First-principles data

calcium hexafluorotitanate (CaTiF₆) (space group Fm3̄m), (001)-oriented surface, 16.5 Å film | HISS | theoretical VBM–CBM gap 7.97 eV